clean a-Al2O3 slab, surface Al atom (bonded to 3 O, and to Cl of the adsorbate; 0.2 Å below the adsorbate-free surface's top heavy atom) beside intact adsorbed BCl3, adsorbate coverage of 0.90 per nm² by r²SCAN+rVV10 (remark: one small patch, and a learned potential made the glass; at best metastable, as a reacted form is lower; a bond of the surface opens) => shortest Al–O bond 1.68 Å, Al-O bond length (max) 1.79 Å, substrate–adsorbate bond distance d(Al–Cl) 2.42 Å